formula & symmetry & system & method & result \\
\hline
monoclinic InAl$_{4}$P$_{2}$As$_{3}$ & Cm & (010) face, 4.0 Å thick film & r2SCAN & electron affinity χ 3.59 eV \\
Ta5RhPt4 & P4/mmm & (101) surface, 11.1 Å film & PBEsol & surface energy γ 3.01 J/m² \\